Simulation summary

Q: What does r²SCAN+U give for CuMg5O6 (copper magnesium oxide) in Pmma, No. 51?
A: The incompressibility is 167 GPa.

Task: estimate the r²SCAN+rVV10 result for B4 F25 Mg2 Sb3 in P3, No. 143.
Answer: V/N 13 Å³ per atom

Q: What does r²SCAN give for the (011) surface of MnFeSi2 (manganese iron silicide) in P21, No. 4?
A: The specific surface energy is 1.9 J m-2.

Q: What does HSE06 give for LiSc(CN2)2 in C2/m?
A: The formation energy from the elements is -0.8 eV atom⁻¹.

Task: estimate the r²SCAN result for NaMoO2 in P-1.
Answer: incompressibility 162 GPa

Q: What does Ziman's formula (on r²SCAN's electron-phonon coupling, with PBEsol's spin-orbit correction) give for the W-Rh-Pt compound W2RhPt3 in Pmm2, No. 25 (spin-orbit: if heavy)?
A: The d ln ρe-ph/dT at T = 300 K (r2SCAN, SOC-corrected where applicable) is 0.357 % per K.

Q: What does r²SCAN give for H4 Lu2 O2 Sr1 in P-3m1, No. 164?
A: The magnetic moment is 0.0 Bohr magnetons per atom.

Q: What does HSE06 give for 2H-LiNbSe2 in P63/mmc (temperature: 300)?
A: The lattice part of the thermal conductivity parallel to c at 300 K (Boltzmann transport theory, HSE06 hybrid DFT) is 2.51 W/mK.

Task: estimate the r²SCAN+rVV10 result for the (0001) surface of Cl1 Cu1 O2 Sr2 in R-3m, No. 166 (remark: may be polar).
Answer: specific surface energy 1.6 J m-2

Task: estimate the r²SCAN+rVV10 result for ReF4 (rhenium fluoride) in I4/mmm, No. 139 (temperature: 300).
Answer: fractional four-phonon contribution to the inverse lifetime of heat-carrying phonons at 300 K from Boltzmann transport theory at the r2SCAN level 12.7 % and MFP below which phonons contribute 50% of κ_lat at 300 K (r²SCAN, BTE) 14.5 nm

Task: estimate the r²SCAN result for Al2HfTi2O9 (aluminum hafnium titanium oxide) in R-3c, No. 167.
Answer: magnetic moment 0.0 Bohr magnetons per atom

Task: estimate the r²SCAN+rVV10 result for Cu2Bi4Te in R-3m.
Answer: formation energy from the elements 0.1 eV atom⁻¹

Q: What does r²SCAN give for Cd2 S1 Se7 Si3 in Cm, No. 8?
A: The mass per unit volume is 3.92 g/cm3, the E_hull (compound itself excluded from the hull) is 31 meV atom⁻¹ and the E_coh is 3.43 eV atom⁻¹.

Task: estimate the r²SCAN+rVV10 result for BiCuSe2 (bismuth copper selenide) in Fd-3m, No. 227.
Answer: magnetic moment 0.0 Bohr magnetons per atom

Q: What does HSE06 give for B14 H2 N14 Na2 O5 P2 in P-1, No. 2?
A: The calculated min. direct gap is 5.81 eV.

Task: estimate the r²SCAN result for Sc3NbB6 in Amm2.
Answer: mass per unit volume 4.45 g/cm3, E_hull (compound itself excluded from the hull) 68 meV atom⁻¹, E_coh 6.36 eV atom⁻¹ and electronic DOS g(EF) 0.34 per eV per atom

Q: What does r²SCAN give for the (110) surface of Sr3W2O7 (strontium tungsten oxide) in I4/mmm, No. 139?
A: The specific surface energy is 1.1 J m-2.

Q: What does r²SCAN give for the (11-26) surface of TiVMoB6 (titanium vanadium molybdenum boride) in P6mm, No. 183?
A: The specific surface energy is 2.3 J m-2.

Task: estimate the r²SCAN result for ZnBeSe2 in P-4m2.
Answer: mass per unit volume 4.85 g/cm3, E_hull (compound itself excluded from the hull) 27 meV atom⁻¹ and E_coh 3.45 eV atom⁻¹

Task: estimate the phonons at Γ and the response to a field (r²SCAN+rVV10) result for KAlSnSb2 (potassium aluminum tin antimonide) in P3m1, No. 156 (temperature: 300, bands: hse06, carriers: electrons, doping: 19).
Answer: total (electronic + ionic) dielectric constant passed to AMSET 11.9 and ħω_po 18 meV

Task: estimate the HSE06 result for As2 Ba1 O6 in P-31m, No. 162.
Answer: calculated min. direct gap 5.76 eV

Q: What does r²SCAN+rVV10 give for the (10-14) surface of RhIrS3 in R-3?
A: The specific surface energy is 1.6 J m-2.

Q: What does r²SCAN give for the (11-24) surface of KF (potassium fluoride) in P63/mmc, No. 194?
A: The specific surface energy is 0.3 J m-2.

Task: estimate the r²SCAN result for pyrite-type RuS2.
Answer: magnetic moment 0.0 Bohr magnetons per atom